First-principles data

| Formula | Space group | Case | Functional | Result |
|---|---|---|---|---|
| Be12SiB6 | P1 | - | r2SCAN | plasma energy (minimum over polarisation directions) 4.82 eV; median-to-maximum ratio of the plasma frequencies along the three principal axes 0.95; solar absorptance α$_{s}$ (flat surface) 43 %; daylight transmittance at a film thickness of 10 nm 86 %; localized surface plasmon resonance quality factor −ε$_{1}$/ε$_{2}$ at 633 nm 1.67; reflectance at 633 nm 65 % |
| ordered In$_{2.5}$Ga$_{0.5}$O$_{4}$ | F-43m, no. 216 | - | r2SCAN+rVV10 | plasma energy (minimum over polarisation directions) 3.27 eV; median-to-maximum ratio of the plasma frequencies along the three principal axes 1; solar absorptance α$_{s}$ (flat surface) 62 %; daylight transmittance at a film thickness of 200 nm 8 %; localized surface plasmon resonance quality factor −ε$_{1}$/ε$_{2}$ at 555 nm 0.00; reflectance at 555 nm 7 % |
| BaCuPH | P4/nmm | - | r2SCAN+rVV10 | plasma energy (minimum over polarisation directions) 0.59 eV; median-to-maximum ratio of the plasma frequencies along the three principal axes 1; solar absorptance α$_{s}$ (flat surface) 64 %; daylight transmittance at a film thickness of 10 nm 57 %; localized surface plasmon resonance quality factor −ε$_{1}$/ε$_{2}$ at 1064 nm 0.87; reflectance at 1064 nm 64 % |
| Na$_{2}$PtAl$_{3}$O$_{6}$ | R-3m, no. 166 | - | r2SCAN | plasma energy (minimum over polarisation directions) 0.00 eV; median-to-maximum ratio of the plasma frequencies along the three principal axes 1; solar absorptance α$_{s}$ (flat surface) 71 %; daylight transmittance at a film thickness of 10 nm 86 %; localized surface plasmon resonance quality factor −ε$_{1}$/ε$_{2}$ at 633 nm 0.00; reflectance at 633 nm 12 % |
| AlZr4S8 | F-43m | - | r2SCAN+rVV10 | plasma energy (minimum over polarisation directions) 2.40 eV; median-to-maximum ratio of the plasma frequencies along the three principal axes 1; solar absorptance α$_{s}$ (flat surface) 69 %; daylight transmittance at a film thickness of 200 nm 26 %; localized surface plasmon resonance quality factor −ε$_{1}$/ε$_{2}$ at 555 nm 0.00; reflectance at 555 nm 20 % |
| ZrN | P6$_{3}$/mmc, no. 194 | - | r2SCAN+rVV10 | plasma energy (minimum over polarisation directions) 1.86 eV; median-to-maximum ratio of the plasma frequencies along the three principal axes 0.59; solar absorptance α$_{s}$ (flat surface) 40 %; daylight transmittance at a film thickness of 10 nm 30 %; localized surface plasmon resonance quality factor −ε$_{1}$/ε$_{2}$ at 633 nm 0.62; reflectance at 633 nm 71 % |
| SrY$_{5}$P$_{2}$S$_{4}$ | P-3m1, no. 164 | - | r2SCAN | plasma energy (minimum over polarisation directions) 0.95 eV; median-to-maximum ratio of the plasma frequencies along the three principal axes 1; solar absorptance α$_{s}$ (flat surface) 47 %; daylight transmittance at a film thickness of 10 nm 89 %; localized surface plasmon resonance quality factor −ε$_{1}$/ε$_{2}$ at 633 nm 0.00; reflectance at 633 nm 16 % |
| Cu$_{3}$ZnTe$_{4}$ | I-42m, no. 121 | - | r2SCAN+rVV10 | plasma energy (minimum over polarisation directions) 3.98 eV; median-to-maximum ratio of the plasma frequencies along the three principal axes 0.88; solar absorptance α$_{s}$ (flat surface) 38 %; daylight transmittance at a film thickness of 10 nm 89 %; localized surface plasmon resonance quality factor −ε$_{1}$/ε$_{2}$ at 633 nm 2.68; reflectance at 633 nm 74 % |
| CdSc$_{8}$Hf$_{3}$Zr$_{4}$N$_{16}$ | R3m, no. 160 | - | r2SCAN | plasma energy (minimum over polarisation directions) 3.95 eV; median-to-maximum ratio of the plasma frequencies along the three principal axes 1; solar absorptance α$_{s}$ (flat surface) 43 %; daylight transmittance at a film thickness of 10 nm 90 %; localized surface plasmon resonance quality factor −ε$_{1}$/ε$_{2}$ at 633 nm 1.27; reflectance at 633 nm 53 % |
| Y3N2F2 | R-3m | - | r2SCAN+D4 | plasma energy (minimum over polarisation directions) 0.72 eV; median-to-maximum ratio of the plasma frequencies along the three principal axes 1; solar absorptance α$_{s}$ (flat surface) 53 % |
| Li$_{16}$Cu$_{5}$Al$_{11}$ | F-43m, no. 216 | wavelength: 633, thickness: 10 | PBEsol | plasma energy (minimum over polarisation directions) 5.92 eV; median-to-maximum ratio of the plasma frequencies along the three principal axes 1; optical transmission window width above the lowest-energy plasmon 0.00 eV; reflectance at 633 nm 40 %; localized surface plasmon resonance quality factor −ε$_{1}$/ε$_{2}$ at 633 nm 0.54; color coordinate L* 63 |
| K$_{3}$SrSi$_{8}$ | P6/mmm, no. 191 | - | r2SCAN | plasma energy (minimum over polarisation directions) 1.87 eV; median-to-maximum ratio of the plasma frequencies along the three principal axes 1; solar absorptance α$_{s}$ (flat surface) 50 %; daylight transmittance at a film thickness of 10 nm 87 %; localized surface plasmon resonance quality factor −ε$_{1}$/ε$_{2}$ at 633 nm 0.00; reflectance at 633 nm 43 % |
| Ca$_{5}$La$_{3}$Cu$_{8}$O$_{16}$ | P4/mmm, no. 123 | - | r2SCAN | plasma energy (minimum over polarisation directions) 0.53 eV; median-to-maximum ratio of the plasma frequencies along the three principal axes 1; solar absorptance α$_{s}$ (flat surface) 59 %; daylight transmittance at a film thickness of 10 nm 85 %; localized surface plasmon resonance quality factor −ε$_{1}$/ε$_{2}$ at 633 nm 0.00; reflectance at 633 nm 13 % |
| Ni4Al3Si5 | P-43m | - | r2SCAN | plasma energy (minimum over polarisation directions) 6.48 eV; median-to-maximum ratio of the plasma frequencies along the three principal axes 1; solar absorptance α$_{s}$ (flat surface) 39 %; daylight transmittance at a film thickness of 10 nm 50 %; localized surface plasmon resonance quality factor −ε$_{1}$/ε$_{2}$ at 633 nm 0.00; reflectance at 633 nm 19 % |
| Ba$_{2}$Sr$_{2}$Bi$_{3}$SnO$_{12}$ | R-3, no. 148 | - | r2SCAN+rVV10 | plasma energy (minimum over polarisation directions) 2.09 eV; median-to-maximum ratio of the plasma frequencies along the three principal axes 1; solar absorptance α$_{s}$ (flat surface) 79 %; daylight transmittance at a film thickness of 200 nm 11 %; localized surface plasmon resonance quality factor −ε$_{1}$/ε$_{2}$ at 555 nm 0.00; reflectance at 555 nm 10 % |
| CuZnSe$_{2}$ | P-4m2, no. 115 | - | r2SCAN | plasma energy (minimum over polarisation directions) 0.48 eV; median-to-maximum ratio of the plasma frequencies along the three principal axes 1; solar absorptance α$_{s}$ (flat surface) 57 %; daylight transmittance at a film thickness of 10 nm 90 %; localized surface plasmon resonance quality factor −ε$_{1}$/ε$_{2}$ at 633 nm 0.00; reflectance at 633 nm 13 % |
| Rb3Te | Pnma | wavelength: 555, thickness: 200 | r2SCAN | plasma energy (minimum over polarisation directions) 1.24 eV; median-to-maximum ratio of the plasma frequencies along the three principal axes 0.91; reflectance at 555 nm 12 %; localized surface plasmon resonance quality factor −ε$_{1}$/ε$_{2}$ at 555 nm 0.00; color coordinate L* 40; CIELAB red–green component -4 |
| MgTi3N4 | Pm-3m | wavelength: 633, thickness: 10 | PBEsol | plasma energy (minimum over polarisation directions) 5.69 eV; median-to-maximum ratio of the plasma frequencies along the three principal axes 1; optical transmission window width above the lowest-energy plasmon 0.00 eV; reflectance at 633 nm 17 %; localized surface plasmon resonance quality factor −ε$_{1}$/ε$_{2}$ at 633 nm 0.00; color coordinate L* 57 |
| RbBa$_{3}$Ca$_{12}$Nb$_{16}$O$_{48}$ | Pmmm, no. 47 | - | r2SCAN | plasma energy (minimum over polarisation directions) 4.10 eV; median-to-maximum ratio of the plasma frequencies along the three principal axes 0.99; solar absorptance α$_{s}$ (flat surface) 41 %; daylight transmittance at a film thickness of 10 nm 98 %; localized surface plasmon resonance quality factor −ε$_{1}$/ε$_{2}$ at 633 nm 1.99; reflectance at 633 nm 63 % |
| NdHf$_{3}$S$_{6}$ | C2/m, no. 12 | - | r2SCAN+rVV10 | plasma energy (minimum over polarisation directions) 2.52 eV; median-to-maximum ratio of the plasma frequencies along the three principal axes 0.97; solar absorptance α$_{s}$ (flat surface) 58 %; daylight transmittance at a film thickness of 10 nm 71 %; localized surface plasmon resonance quality factor −ε$_{1}$/ε$_{2}$ at 633 nm 0.00; reflectance at 633 nm 23 % |
| Mn4SbTe4 | I-4 | wavelength: 633, thickness: 10 | r2SCAN | plasma energy (minimum over polarisation directions) 1.56 eV; median-to-maximum ratio of the plasma frequencies along the three principal axes 1; reflectance at 633 nm 14 %; localized surface plasmon resonance quality factor −ε$_{1}$/ε$_{2}$ at 633 nm 0.00; color coordinate L* 42; CIELAB red–green component 6 |
| Cu12Be3Si4 | I-43d | wavelength: 633, thickness: 10 | r2SCAN | plasma energy (minimum over polarisation directions) 3.85 eV; median-to-maximum ratio of the plasma frequencies along the three principal axes 1; reflectance at 633 nm 59 %; localized surface plasmon resonance quality factor −ε$_{1}$/ε$_{2}$ at 633 nm 0.15; color coordinate L* 81; CIELAB red–green component 0.00 |
| Ba4RuSi | P4/nmm | wavelength: 633, thickness: 10 | r2SCAN | plasma energy (minimum over polarisation directions) 0.29 eV; median-to-maximum ratio of the plasma frequencies along the three principal axes 1; reflectance at 633 nm 47 %; localized surface plasmon resonance quality factor −ε$_{1}$/ε$_{2}$ at 633 nm 0.24; color coordinate L* 72; CIELAB red–green component 1 |
| HgIn | Pm-3m, no. 221 | wavelength: 633, thickness: 10 | PBEsol | plasma energy (minimum over polarisation directions) 9.94 eV; median-to-maximum ratio of the plasma frequencies along the three principal axes 1; reflectance at 633 nm 83 %; localized surface plasmon resonance quality factor −ε$_{1}$/ε$_{2}$ at 633 nm 1.53; color coordinate L* 93; CIELAB red–green component 0.00 |
| AlTi$_{7}$N$_{8}$ | P4/mmm, no. 123 | - | r2SCAN | plasma energy (minimum over polarisation directions) 2.52 eV; median-to-maximum ratio of the plasma frequencies along the three principal axes 1; solar absorptance α$_{s}$ (flat surface) 27 %; daylight transmittance at a film thickness of 10 nm 73 %; localized surface plasmon resonance quality factor −ε$_{1}$/ε$_{2}$ at 800 nm 5.36; reflectance at 800 nm 93 % |
| BaAg$_{5}$ | P6/mmm, no. 191 | - | r2SCAN | plasma energy (minimum over polarisation directions) 3.85 eV; median-to-maximum ratio of the plasma frequencies along the three principal axes 0.55; solar absorptance α$_{s}$ (flat surface) 27 %; localized surface plasmon resonance quality factor −ε$_{1}$/ε$_{2}$ at 1064 nm 1.49; reflectance at 1064 nm 80 %; reflectance contrast between polarisations at 1064 nm 20 points |
| TaSe3 | P21/m | wavelength: 633, thickness: 10 | r2SCAN | plasma energy (minimum over polarisation directions) 0.96 eV; median-to-maximum ratio of the plasma frequencies along the three principal axes 0.41; reflectance at 633 nm 40 %; localized surface plasmon resonance quality factor −ε$_{1}$/ε$_{2}$ at 633 nm 0.00; color coordinate L* 68; CIELAB red–green component 0.00 |
| MgSn$_{2}$S$_{4}$ | Fd-3m, no. 227 | - | r2SCAN+rVV10 | plasma energy (minimum over polarisation directions) 3.30 eV; median-to-maximum ratio of the plasma frequencies along the three principal axes 1; solar absorptance α$_{s}$ (flat surface) 67 %; daylight transmittance at a film thickness of 200 nm 31 %; localized surface plasmon resonance quality factor −ε$_{1}$/ε$_{2}$ at 555 nm 0.00; reflectance at 555 nm 24 % |
| Ba2GaBi2P2 | Cccm | - | r2SCAN | plasma energy (minimum over polarisation directions) 0.77 eV; median-to-maximum ratio of the plasma frequencies along the three principal axes 0.88; solar absorptance α$_{s}$ (flat surface) 47 %; daylight transmittance at a film thickness of 200 nm 5 %; localized surface plasmon resonance quality factor −ε$_{1}$/ε$_{2}$ at 555 nm 0.00; reflectance at 555 nm 30 % |
| Mg$_{6}$Ti$_{3}$O$_{5}$N$_{4}$ | P-3m1, no. 164 | - | r2SCAN | plasma energy (minimum over polarisation directions) 0.00 eV; median-to-maximum ratio of the plasma frequencies along the three principal axes 1; solar absorptance α$_{s}$ (flat surface) 60 %; daylight transmittance at a film thickness of 200 nm 20 %; localized surface plasmon resonance quality factor −ε$_{1}$/ε$_{2}$ at 555 nm 0.00; reflectance at 555 nm 9 % |
| ordered K$_{0.5}$Na$_{0.5}$Au$_{2}$ | F-43m, no. 216 | - | r2SCAN | plasma energy (minimum over polarisation directions) 5.30 eV; median-to-maximum ratio of the plasma frequencies along the three principal axes 1; solar absorptance α$_{s}$ (flat surface) 34 %; daylight transmittance at a film thickness of 10 nm 59 %; localized surface plasmon resonance quality factor −ε$_{1}$/ε$_{2}$ at 633 nm 1.98; reflectance at 633 nm 78 % |
| K2AgAu | Cmcm | - | r2SCAN+rVV10 | plasma energy (minimum over polarisation directions) 2.15 eV; median-to-maximum ratio of the plasma frequencies along the three principal axes 0.61; solar absorptance α$_{s}$ (flat surface) 54 %; daylight transmittance at a film thickness of 10 nm 43 %; localized surface plasmon resonance quality factor −ε$_{1}$/ε$_{2}$ at 633 nm 0.19; reflectance at 633 nm 44 % |